Simulation summary

- monoclinic ordered In<sub>0.25</sub>Ga<sub>0.5</sub>Al<sub>0.25</sub>P<sub>0.75</sub>As<sub>0.25</sub> in Cm, no. 8: DFT (LDA) alloy formation enthalpy from the R3m parent compounds Ga<sub>3</sub>AlP<sub>3</sub>As and In<sub>3</sub>AlP<sub>3</sub>As 12.66 meV/atom